{"compound": "a-In-Zn-O (cation ratio In:Zn = 1:3)", "system": "metal with a share of the trapped electrons at interstitial H (charge -1; with two electrons trapped on metals)", "method": "LAK on r2SCAN geometries", "remark": "such values missed their lab check; a learned potential made the glass; most sites may ionize in a larger cell; some sites include a lasting rearrangement of the glass; most sites are probably less stable than at charge +1", "average absolute value of e²qQ/h (C_Q) for ⁶⁷Zn at 20 such sites occupied by zinc [MHz]": 23.1, "⁶⁷Zn NMR quadrupolar coupling magnitude abs(C_Q), lowest of 20 Zn sites [MHz]": 11.0, "upper end of the range of ⁶⁷Zn C_Q magnitudes across 20 sites occupied by zinc [MHz]": 44.5, "SD (1σ) of abs(C_Q) for ⁶⁷Zn over 20 Zn sites [MHz]": 8.8}
{"compound": "a-In-Zn-O (cation ratio In:Zn = 1:1)", "system": "nearest metal to an H on metal at an O vacancy holding one H (charge +1)", "method": "HSE06 on r2SCAN geometries", "remark": "such values missed their lab check; a learned potential made the glass; some sites aren't minima in HSE06; some sites include a lasting rearrangement of the glass", "average absolute value of e²qQ/h (C_Q) for ⁶⁷Zn at 14 such sites occupied by zinc [MHz]": 20.5, "⁶⁷Zn NMR quadrupolar coupling magnitude abs(C_Q), lowest of 14 Zn sites [MHz]": 10.7, "upper end of the range of ⁶⁷Zn C_Q magnitudes across 14 sites occupied by zinc [MHz]": 32.6, "SD (1σ) of abs(C_Q) for ⁶⁷Zn over 14 Zn sites [MHz]": 7.4}